DFT results

| compound | symmetry | case | theory | result |
|---|---|---|---|---|
| InHBrI | P3m1 | - | r2SCAN+D3(BJ) | average volume per atom 23.2 Å³ per atom |
| ZrOs2Sn | Fm-3m | - | MS-B86bl | average volume per atom 16.8 Å³ per atom |
| C4NbScZr2 | Cmmm, #65 | - | PBEsol | DOS near E_F (about ±0.4 eV) 0.168 states/eV per atom; E − E(P2/m ordering) -6.008 meV atom⁻¹ |
| Cu14MoV | Imm2, #44 | at the lattice parameters of VMoNi14 | r2SCAN+rVV10 | DOS near E_F (about ±0.4 eV) 0.482 states/eV per atom; spin polarization near E_F 6.82 %; maximum spin magnetic moment on a single atom 1.696 μ_B |